formula, functional, "Al–C distance in the transition state, breaking bond [Å]", "imaginary frequency of the transition state (magnitude, rigid slab) [cm^-1]", net QTAIM charge on the adsorbate in the transition state [e], ZPE(TS) − ZPE(reactant state) [eV]
decomposition of surface-bound Al(CH2CHCH2)(C2H5)2 to surface-bound Al(C2H5)2 and CH2CHCH2 on aluminum-terminated NiAl(100), rev-vdW-DF2, 2.71, 32, -2.23, -0.01